Simulation summary

| formula | symmetry | case | method | ω$_E$ (stiffest axis, all other atoms clamped) [cm^-1] | ν̃_E (intermediate-stiffness axis, all other atoms fixed) [cm^-1] | Einstein-oscillator wavenumber ν̃_E for one atom vibrating along its axis of smallest force constant in an otherwise rigid lattice [cm^-1] |
|---|---|---|---|---|---|---|
| β-Si3N4 | P63/m | Al on Si's site, charge -1, Cs symmetry, atom: the defect's Al, with 4 N as neighbours | r2SCAN | 542 | 516 | 490 |
| 4H-SiC | P63mc | interstitial H next to interstitial H, 4H polytype, charge 0, C3v symmetry, atom: one of the defect's two H, with 1 H as neighbours | r2SCAN | 3003 | 714 | 702 |